First-principles data

Task: estimate the r²SCAN result for Zr5Sc2O13 [R3, #146].
Answer: density 5.45 g/cm³, energy relative to competing phases 38 meV/atom and cohesive energy 7.40 eV atom⁻¹
Experimentally, Zr5Sc2O13 (R-3) has a density of 5420 kg/m³.

Task: estimate the RPBE result for the (0001) surface plane of Bi2CaSe4 [R-3m, #166].
Answer: E_ads(H) from RPBE 1.38 eV